First-principles data

Q: What does PET-OMat-S (machine-learned potential) give for a neutral native Sb interstitial (Sb_{i}) in InGaAlSb3 (space group Cm, no. 8) (36-atom cell, μ_i = μ_i(pure element))?
A: The defect formation enthalpy ΔH_f is 2.54 eV.

Task: estimate the PBE+D3(BJ) result for the (11-20) surface of ordered Hg0.4Zn0.6S0.8Se0.2 (space group R3m, no. 160) (film 7.9 angstroms in thickness) (remark: doubtful: it includes the strain energy of another functional's geometry).
Answer: specific surface energy 0.43 J m⁻²

Q: What does DFT (PBE) give for the (110) surface of chalcopyrite CuGaSe2 (space group I-42d, no. 122) (film 10.1 angstroms in thickness)?
A: The specific surface energy is 0.32 J m⁻².

Q: What does LAK give for a neutral vacancy on the vanadium sublattice (v_{V}) in VMoN2 (space group P-6m2, no. 187) (simulation box of 32 atoms)?
A: The D(E) averaged from about 0.4 eV below to about 0.4 eV above E_F is 0.467 states/eV per atom.